Calculated properties

Cs2PtBr4Cl2 [I4/mmm, no. 139]
functional: r2SCAN+rVV10 shifted to the HSE06 gap
ordinary refractive index at 589 nm: 2.22
refractive index along the c axis at 589 nm: 2.02